Computed values

DFT (r2SCAN) gives Mo on Al's site in wurtzite AlN in P63mc a Bader charge of the Mo atom (defect charge +3) of 2.35 e, a Bader charge of the Mo atom (defect charge +2) of 2.12 e, a Bader charge of the Mo atom (defect charge +1) of 1.84 e, a Bader charge of the Mo atom (defect charge -1) of 1.12 e and a Bader charge of the Mo atom (defect charge -2) of 0.67 e.